{"compound": "ZnTe (F-43m) with Li replacing 1.56% of the Zn atoms (2.8×10²⁰ cm⁻³)", "system": "without spin-orbit coupling, r2SCAN+rVV10 cell size and shape kept as before doping, periodically spaced neutral dopants", "method": "TASK on r2SCAN geometries", "remark": "the same calculation in HSE06 missed its lab check", "band-filling shift of the absorption edge for as many holes in the rigid bands of the dopant-free host [eV]": 0.199, "optical effective mass of the undoped host at the same hole concentration in the rigid-band approximation [mₑ]": 0.507, "rigid-band unscreened plasma energy of the pristine host at equal hole density [eV]": 0.869}
{"compound": "AlAs (F-43m) with C on 1.56% of the Al sites (3.4×10²⁰ cm⁻³)", "system": "periodic array of neutral dopants, at the undoped r2SCAN lattice, no spin-orbit coupling", "method": "LAK on r2SCAN geometries", "remark": "not checked against measurements; one dopant per cell can't show mixed charge states", "host-band free-carrier density normalised to the dopant density": 0.00}
{"compound": "bare cubic TaN(100), distorted", "system": "O atom (bonded to C, and to Ta of the surface) of intact adsorbed CF3COOH, coverage 0.65 per nm²", "method": "r2SCAN on r2SCAN+rVV10 geometries", "remark": "the thin slab distorts; the surface is metastable, as it has a lower form", "initial-state Bader charge of O (no core hole) [e]": -1.16, "q_Bader(O) with the core hole (hole charge included) [e]": -0.72, "screening electrons gained by the adsorbate with the core hole (Bader count, which overstates charge transfer)": 0.49}
{"compound": "amorphous In-Ga-Zn oxide (In:Ga:Zn = 3:2:1)", "system": "O atom (bonded to 1 In and 2 Ga; 3.29 Å from the defect) at interstitial H (charge -1; as a hydroxyl; nearest metals In at 2.6 Å, In at 2.6 Å, Ga at 2.7 Å, In at 2.7 Å and Ga at 3.0 Å)", "method": "LAK on r2SCAN geometries", "remark": "such values missed their lab check; a learned potential made the glass; it may ionize in a larger cell; metals trap two of the electrons, and in HSE06 such forms are almost never as stable as charge +1", "¹⁷O quadrupolar coupling constant C_Q [MHz]": 4.81}
{"compound": "germanium", "system": "substitutional silver impurity, at the measured lattice, charge -2, spin 1/2, about Cs symmetry, nucleus: Ge with 4 Ge at 2.44 to 2.45 Å, 3.99 Å from the atom with the most spin, mean of 3 alike", "method": "DD-PBE0 on HSE06 geometries", "remark": "probably depends on the cell's size; sensitive to the k-mesh; the isotropic part lacks core polarization", "⁷³Ge Fermi contact hyperfine interaction [MHz]": -6.15, "anisotropic ⁷³Ge hyperfine coupling constant b (A∥ = a + 2b) [MHz]": -1.19}
{"compound": "polar orthorhombic (Pca21) Hf0.5Zr0.5O2 with Tb on 18.8% of the cation sites and compensating vacancies on 4.69% of the O sites", "system": "stress-free, one quasi-random Hf13Zr13Tb6O61 cell, uniform polarization reversal with oxygen crossing the cation planes, through Pbcm", "method": "r2SCAN+rVV10", "remark": "the polar phase is strongly distorted; a more distorted form of the stress-free polar phase is lower", "mean anion displacement relative to the cations [angstrom]": 0.816, "path-averaged effective charge of an anion [e]": -1.99}
{"compound": "β-gallium oxide", "system": "magnesium substituting for gallium neighboring fluorine substituting for oxygen, charge +1, spin 1/2, on the O site with 3 Ga at a mean 1.91 Å and the Ga site with 6 O at a mean 2.00 Å, about C1 symmetry, nucleus: Ga with 6 O at 1.93 to 2.11 Å, 2.11 Å from the atom with the most spin", "method": "r2SCAN on HSE06 geometries", "⁶⁹Ga quadrupolar coupling constant CQ [MHz]": 17.6, "N↑ − N↓ in the atom's Voronoi cell [electrons]": -0.006}
{"compound": "polar orthorhombic hafnium oxide", "space_group": "#29", "system": "tungsten substituting for hafnium, charge -1, spin 3/2, about C1 symmetry, nucleus: Hf with 7 O at 2.05 to 2.22 Å, 3.4 Å from the atom with the most spin", "method": "r2SCAN on HSE06 geometries", "remark": "the electron may be partly the host's own", "N↑ − N↓ in the atom's Voronoi cell [electrons]": 0.008}